Calculated properties

crystal	space group	case	method	remark	γ$_{surf}$ [J m-2]
Hg2Zn3S5	Imm2	(100) surface, 7.8 Å film	DFT (LDA)	doubtful: it includes the strain energy of another functional's geometry	0.47
BaPdZn$_2$(001) surface	Cmcm	film thickness 11.3 Å	DFT-PBEsol	-	0.80
Nb$_7$Ru(100) surface	I4/mmm	film thickness 6.9 Å	DFT-HSE06	doubtful: it includes the strain energy of another functional's geometry	2.59
CsSrBiBr$_6$(11-20) surface	P312	film thickness 7.6 Å	DFT-r2SCAN	-	0.14
YPd$_2$Si(10-10) surface	P6$_3$/mmc	film thickness 11.0 Å	DFT-r2SCAN	-	1.73
KAu$_3$Sn$_3$(100) surface	Pmmn	film thickness 4.7 Å	DFT-PBEsol	-	0.49
Hg3Zn2Te5	C2	(100) surface, 20.0 Å film	DFT-PBEsol	-	0.46
orthorhombic BaCu$_2$Se$_2$(001) surface	-	film thickness 16.0 Å	DFT-PBEsol	-	0.69
Cd$_3$Se$_2$Te(010) surface	Fdd2	film thickness 6.6 Å	DFT-PBEsol	-	0.32
CdAl$_4$As$_4$Se(11-20) surface	R3m	film thickness 6.1 Å	DFT-PBEsol	-	0.73
Ag$_2$BiSbSe$_4$(110) surface	Imma	film thickness 14.3 Å	DFT-HSE06	-	0.17
Co$_3$Si(001) surface	Cmcm	film thickness 7.3 Å	HISS	doubtful: it includes the strain energy of another functional's geometry	0.51
U$_2$PN$_2$(10-11) surface	P-3m1	film thickness 11.6 Å	DFT-PBEsol	-	2.11
GaAlSb$_2$(110) surface	I-42d	film thickness 17.4 Å	PET-OMAD-S+D3(BJ) (machine-learned potential)	-	0.82
Sr$_3$Au$_4$Cu$_2$(110) surface	C2/m	film thickness 8.3 Å	DFT-HSE06	doubtful: it includes the strain energy of another functional's geometry	0.73
Ga2GeBi	I-42d	(110) surface, 4.2 Å film	DFT-r2SCAN	-	0.51